Calculated properties

thiospinel Co₃S₄, +2% biaxial strain in the (001) plane; r2SCAN; DOS within ~0.4 eV of EF: 0.660 states/eV per atom
AuNiSe2 [Amm2]; LAK; DOS within ~0.4 eV of EF: 0.742 states/eV per atom
Sc₂TaNbRu₄Si₄ [Pm], +1.12% shear strain between [001] and [100]; SCAN; DOS within ~0.4 eV of EF: 0.473 states/eV per atom
PtNi₃Si₄ [Cmc2₁], +1.6% uniaxial strain along [010]; WC; DOS within ~0.4 eV of EF: 0.301 states/eV per atom; strain energy: 1.894 meV per atom; uniaxial stress σ (positive in tension): 2.631 GPa
Co₃NiSi₈ [R3̄m], -3% uniaxial strain along [1-100]; SCAN; DOS within ~0.4 eV of EF: 0.255 states/eV per atom
WMoAl10 [P312], +1% biaxial strain in the (10-10) plane; r2SCAN; DOS within ~0.4 eV of EF: 0.183 states/eV per atom
Hf₂ZrTaSe₈ [P2/m], -1% uniaxial strain along [010]; r2SCAN (remark: doubtful); DOS within ~0.4 eV of EF: 0.238 states/eV per atom
ordered NiGe₀.₂₅Si₀.₇₅ [P2₁], -4.5% biaxial strain in the (001) plane, other dimensions held; PBE; DOS within ~0.4 eV of EF: 0.264 states/eV per atom; strain energy: 58.33 meV per atom; mean in-plane stress (negative in compression): -17.91 GPa